The close-packed B-type step (triangular microfacet) on the (111) surface of Pt (Fm$\bar{3}$m, no. 225) (unreconstructed, one layer high, from the vicinal (331) surface with terraces 5.6 Å wide) was studied in RPBE on rescaled PBEsol geometries (remark: the same calculation in r2SCAN+rVV10 missed its lab check), where its step formation energy per period equals 291 meV and its step formation energy per length equals 103.2 meV/Å.